Simulation summary

Within MACE-MPA-0 (machine-learned potential), Sn3CdZnO8 (No. 8) (remark: doubtful: the cell and its end members may not have kept one structure) is found to have an energy of mixing from Cd2Sn3O8 and Zn2Sn3O8 in the C2/m structure of 7.769 meV/atom.